Computed values

Crystal & System & Theory & Remark & Energy of reaction (final minus initial state) [eV] \\
\hline
regular Si-O bond near the interface of SiO2 on the polar faces of GaN & 1.3 Å into the amorphous SiO2 from interface 1, the Ga face, (0001), of GaN against SiO2, total charge 0, reaction: Si-O + H2O → Si-OH + H-O & r2SCAN+rVV10 & one path at one site in one model; an end point may not be fully relaxed; the products have a lower arrangement; not checked against measurements & 0.24 \\